Calculated properties

At the GGA-PBE level, the (11-20) face of InAlSbBi (#160) (6.9 Å thin film) shows an electron affinity (EA) of 4.44 eV. At the WC level, the (11-20) surface of Zn2STe (R3m) (4.0 Å film) shows an electron affinity (EA) of 2.83 eV. According to HSE06@PBE, a nanosheet of WMoS2Se2 (#8) (number of layers: 1) (remark: doubtful) has an electron affinity (EA) of 3.18 eV. According to r²SCAN+SOC, the (0001) face of α-quartz germania (5.7 Å thin film) has an electron affinity (EA) of 6.08 eV. According to GGA-PBEsol, the (11-20) surface of PdHfO3 (R-3) (11.0 Å film) (remark: doubtful: the cells may differ in a second way, such as a distortion that only some of them made, so their differences needn't come from the stated change) has an electron affinity (EA) of 5.44 eV. According to r²SCAN+D3(BJ), a sheet of CdI2-type MgI2 (P-3m1) (4 layers) has an electron affinity (EA) of 2.50 eV. At the RPBE level, the (10-10) face of HfTa2O6 (#164) (6.3 Å thin film) shows an electron affinity (EA) of 4.28 eV. According to HSE06@PBE, the (10-10) face of w-boron nitride (6.6 Å thin film) has an electron affinity (EA) of 1.02 eV. As measured, BN (cubic, F-43m) has an electron affinity of -0.3 eV. According to GGA-PBE, the (11-20) surface of 2H-BaMnO3 (P63/mmc) (5.8 Å film) (remark: not the ground state) has an electron affinity (EA) of 3.71 eV. According to revPBE+D3(BJ), the (100) face of GaAl4P5 (#44) (3.9 Å thin film) has an electron affinity (EA) of 3.64 eV. At the PBE+D4 level, a nanosheet of gallium(II) sulfide (GaS) (#166) (number of layers: 1) shows an electron affinity (EA) of 3.74 eV. At the GGA-PBEsol level, the (010) surface of PbSn2O3 (P21/m) (3.9 Å film) shows an electron affinity (EA) of 3.39 eV. According to GGA-PBE, a (0001) film of AlN (about 15 Å thick) has an electron affinity (EA) of 1.99 eV. At the GGA-PBEsol level, the (11-20) surface of MgZnO2 (P-6m2) (5.2 Å film) shows an electron affinity (EA) of 3.56 eV. At the GGA-PBE level, the (100) face of SrBiO2Br (#63) (8.8 Å thin film) shows an electron affinity (EA) of 4.37 eV. According to GGA-PBEsol, the (11-20) face of Zn3SeTe2 (#156) (6.3 Å thin film) has an electron affinity (EA) of 3.76 eV. According to r²SCAN, the (010) face of In3GaN4 (#8) (5.2 Å thin film) has an electron affinity (EA) of 4.75 eV. According to r²SCAN+D4, a sheet of β-GaSe (P63/mmc) (3 layers) has an electron affinity (EA) of 3.82 eV. In experiments on GaSe (phase not stated), the electron affinity is 3.35 eV. According to PBE+D3(BJ), a sheet of Sb2STe2 (R3m) (2 layers) (remark: doubtful) has an electron affinity (EA) of 3.89 eV. At the LDA level, the (11-20) face of Sn2SeTe (#166) (8.7 Å thin film) shows an electron affinity (EA) of 4.26 eV. At the LDA level, the (010) face of monoclinic zirconium dioxide (10.5 Å thin film) shows an electron affinity (EA) of 1.35 eV. In experiments on ZrO2 (phase not stated), the electron affinity is 2.5 eV. According to GGA-PBEsol, a sheet of In2TeSe has an electron affinity (EA) of 3.67 eV. At the GGA-PBE level, a nanosheet of MoTe4Br shows an electron affinity (EA) of 4.02 eV. According to rev-vdW-DF2, a nanosheet of chromium silicon telluride (CrSiTe3) (#148) (number of layers: 1) has an electron affinity (EA) of 4.70 eV. At the GGA-PBEsol level, the (010) face of HfSnS4 (#7) (18.9 Å thin film) shows an electron affinity (EA) of 5.50 eV. At the r²SCANh level, the (110) face of Sc2AlN3 (#139) (4.4 Å thin film) shows an electron affinity (EA) of 1.83 eV. According to r²SCAN, the (001) face of baddeleyite-type TaNO (10.3 Å thin film) has an electron affinity (EA) of 5.03 eV. According to r²SCAN, the (0001) face of hexagonal sodium bismuthide (#194) (19.2 Å thin film) has an electron affinity (EA) of 2.44 eV. According to PBE0@PBE, the (010) face of PbZnS2 (#8) (3.8 Å thin film) (remark: doubtful: the cells may differ in a second way, such as a distortion that only some of them made, so their differences needn't come from the stated change) has an electron affinity (EA) of 2.34 eV. According to HSE06@PBE, the (11-20) face of Cd2SeTe (#160) (8.9 Å thin film) has an electron affinity (EA) of 3.85 eV. According to HSE06@PBE, the (100) surface of Li2GeO3 (Cmc21) (14.4 Å film) has an electron affinity (EA) of 2.02 eV. At the PBE+D3 level, the (11-20) face of Al3PAs2 (#156) (4.0 Å thin film) shows an electron affinity (EA) of 3.74 eV.